Simulation summary

Q: What does SCAN give for a 2D sheet of OS2Sb2 in C2/m (2L)?
A: The electron affinity is 3.63 eV.

Task: estimate the SCAN result for the (100) facet of AlAs2In2Sb in Imm2 (8.7 Å thin film).
Answer: electron affinity 3.90 eV